First-principles data

Task: estimate the HSE06 result for LiO2 (Fm-3m).
Answer: formation energy 0.75 eV atom⁻¹

Q: What does GFN1-xTB (tight binding) give for alpha-tin (Fd-3m) (strained +3% in shear between [001] and [110])?
A: The ΔE vs. the undeformed cell is 2.785 meV/atom and the τ is 0.855 GPa.

Q: What does MACE-MPA-0 (machine-learned potential) give for monoclinic CrNi2Te4 (C2/m)?
A: The bulk modulus K is 57 GPa.

Task: estimate the r2SCAN result for MgBeZn2S4 (I-42m).
Answer: reciprocal of the direction-averaged inverse hole effective mass 0.500 m₀

Task: estimate the PET-OMat-S (machine-learned potential) result for tetragonal ScTiCu2 (P4/mmm).
Answer: bulk modulus K 101 GPa

Q: What does r2SCAN give for monoclinic CrMoFe2As4 (Pm)?
A: The net spin moment is 0.92 μB per atom.

Q: What does r2SCAN give for Ba2GaO4 (I4/mmm)?
A: The formation energy is -2.36 eV atom⁻¹.

Q: What does LDA give for orthorhombic KUCuSe3 (Cmcm)?
A: The DOS within ~0.4 eV of EF is 1.080 states/eV per atom, the spin polarization near the Fermi level is 96.92 % and the largest atomic spin magnetic moment is 1.831 μ_B.

Task: estimate the WC result for HgInGa4Se8 (P-42m) (+1% biaxial strain in the (001) plane).
Answer: DOS within ~0.4 eV of EF 0.246 states/eV per atom

Task: estimate the r2SCAN result for orthorhombic Ca2PtSn (Cmc2_1).
Answer: DOS within ~0.2 eV of EF 0.296 states/eV per atom

Q: What does MACE-MPA-0 (machine-learned potential) give for Hf3RhCo2Al3 (P-62m)?
A: The lowest q = 0 optical phonon frequency ν_opt (minus sign if imaginary) is 79.24 cm-1.

Task: estimate the LDA result for tetragonal MnGaAl2 (I4/mmm).
Answer: bulk modulus K 134 GPa

Task: estimate the rMS-RPBEl result for tetragonal DyPtSb (I-4m2) (-1% axial strain in the [001] direction).
Answer: net spin moment 0.00 μB per atom

Task: estimate the PBEsol result for rhombohedral Mn6Co7 (R-3m) (at 4 GPa) (remark: doubtful: the cells may be in different spin or electronic states, so their differences needn't come from the stated change).
Answer: DOS within ~0.4 eV of EF 1.469 states/eV per atom, spin polarization near the Fermi level -15.77 % and largest atomic spin magnetic moment 3.033 μ_B

Q: What does HSE06 give for Ir3Fe3Cu2 (Cmmm) (-2.4% biaxial strain in the (001) plane) (remark: doubtful)?
A: The ΔE vs. the undeformed cell is 17.28 meV/atom and the half-trace of the in-plane stress tensor (compression negative) is -9.085 GPa.

Q: What does LDA give for triclinic Sn6H16O4P2 (P-1) (remark: doubtful: it includes the strain energy of another functional's geometry)?
A: The formation energy is -0.31 eV atom⁻¹.

Q: What does HSE06 give for monoclinic CrBi4Te7 (C2/m)?
A: The largest atomic spin magnetic moment is 3.765 μ_B.

Q: What does GAM give for monoclinic Hf2Se5S (Pm) (at the lattice parameters of Ti2Se5S)?
A: The DOS within ~0.2 eV of EF is 0.146 states/eV per atom.

Q: What does r2SCAN give for cubic Ag7Cu (Fm-3m) (at the lattice parameters of Pt7Cu)?
A: The average nearest-neighbor distance is 2.762 Å and the average distance from the Ag site to its 12 nearest neighbors is 2.762 Å.

Task: estimate the r2SCAN result for trigonal Mg2Hg2STe3 (P3m1).
Answer: modulus of rigidity (Hill average) 12.42 GPa, Young's modulus (Voigt–Reuss–Hill average) 33.87 GPa, single-crystal elastic constant C11 57.66 GPa, single-crystal elastic constant C12 35.63 GPa, single-crystal elastic constant C13 28.39 GPa and single-crystal elastic constant C33 71.83 GPa

Q: What does PET-OMat-S+D3(BJ) (machine-learned potential) give for S (P3221) (+1% uniaxial strain along [0001])?
A: The ΔE vs. the undeformed cell is 0.895 meV/atom and the axial stress under uniaxial loading (tensile positive) is 1.239 GPa.

Task: estimate the PBEsol result for tetragonal La2FeIr4Ga3 (P-4m2) (remark: not the ground state).
Answer: single-crystal elastic constant C13 133.5 GPa, single-crystal elastic constant C33 201.7 GPa, single-crystal elastic constant C44 37.85 GPa, largest atomic spin magnetic moment 2.797 μ_B, Poisson's ratio (Voigt–Reuss–Hill average) 0.383 and aggregate compressional wave velocity VP 4.076 km/s

Task: estimate the PBEsol0 result for rhombohedral TlIn4I5 (R-3m).
Answer: single-crystal elastic constant C33 20.73 GPa, single-crystal elastic constant C44 14.24 GPa, Poisson's ratio (Voigt–Reuss–Hill average) 0.326, aggregate compressional wave velocity VP 2.229 km/s, polycrystalline transverse sound velocity 1.133 km/s and elastic-constant Debye temperature TD 109.9 K

Task: estimate the r2SCAN result for SrMoFeP2 (I-4m2).
Answer: net spin moment 0.52 μB per atom